DFT results

monoclinic zirconium(IV) oxide (space group P2_1/c), Al_Zr-N_O complex, charge +2, on the O site with 3 Zr at 2.05 to 2.16 Å, atom: Zr with 6 O at 2.03 to 2.25 Å and 1 N at 2.45 Å, 2.2 Å from the defect; HSE06 ΔSCF on r²SCAN geometries (remark: such values missed their lab check, which had only other elements); ΔE_B(Zr 3d) relative to the perfect crystal: 0.33 eV